{"formula": "TaAgCo2", "sg": "#123", "case": "cell parameters taken from TaRuCo2", "xc": "DFT (PBE)", "remark": "doubtful", "density of states within about 0.2 eV of the Fermi energy [states/eV per atom]": 0.311}